Calculated properties

Calculations on AlGaNb₂O₈ (space group No. 8) with DFT-HSE06 yield a ΔE_mix vs. C2/m GaNbO₄ and C2/m AlNbO₄ of 5.251 meV/atom.